Simulation summary

crystal	symmetry	case	theory	remark	result
molybdenum telluride (MoTe₂)	P6̄m2	ultrathin sheet, 4-layer stack	DFT-LDA	-	CBM effective mass 0.56 m_0
thallium copper nickel fluoride (Tl₂CuNiF₆)	P4/mmm	-	r2SCAN meta-GGA	not the ground state	DOS near EF (about ±0.4 eV) 0.168 states/eV per atom; spin polarization ratio near the Fermi energy -94.06 %; maximum site-projected spin moment 1.782 μB
SrAuBi₂ intermetallic	-	slab model of the (100) surface, ~7 Å thick, indexed on the ordered crystal's axes	HSE06 hybrid DFT	-	calculated band-gap energy 0.00 eV
indium gallium aluminum phosphide (InGaAlP₃)	Cmc2₁	-	HISS	doubtful	CBM effective mass 0.33 m_0
iridium platinum antimonide (IrPt₃Sb₈)	R3̄	neutral helium at an interstitial site, 24-atom simulation cell, with respect to the elemental phases	DFT (PBEsol)	-	energy of formation 1.96 eV
V3W3Mo	P-1	-	DFT (PBEsol)	-	DOS near EF (about ±0.4 eV) 0.710 states/eV per atom; isotropic shear modulus μ (Hill approximation) 96.22 GPa; polycrystalline Young's modulus (Hill) 257.3 GPa; Poisson's ratio (Voigt–Reuss–Hill average) 0.337; polycrystalline longitudinal sound velocity 5.458 km s⁻¹; polycrystalline transverse sound velocity 2.707 km s⁻¹
cubic NbBaO₃	-	rhodium dopant on a niobium site, 1 out of 7	DFT (PBEsol)	-	substitution energy 4.98 eV
MoPt₂Ag intermetallic	P4/mmm	(110) face, 5.9-Å-thick slab	PET-MAD-S 1.6 (machine-learned potential)	-	E_surf 2.16 J m⁻²
SrCa4Bi2O2	Pmm2	-	SevenNet-0 (machine-learned potential)	-	polycrystalline transverse sound velocity 2.037 km s⁻¹; Debye temperature ΘD from the average sound velocity 229.1 K
titanite-type CaGe₂O₅	C2/c	selenium dopant on an oxygen site (site 1 of 3), 1 out of 20	DFT (PBEsol)	doubtful: the cell isn't fully relaxed	calculated largest gap near EF 1.711 eV; calculated energy gap between occupied and unoccupied states 1.711 eV
ε-In₂S₃	-	(112̄0) face, 9.9-Å-thick slab	HSE12s	-	E_vac − E_CBM 5.35 eV
Mo₂V₄SrBaO₁₆	C2/m	-	DFT (PBEsol)	-	average distance from Ba to its 6 nearest neighbors 2.819 angstrom; average distance from Sr to its 6 nearest neighbors 2.626 angstrom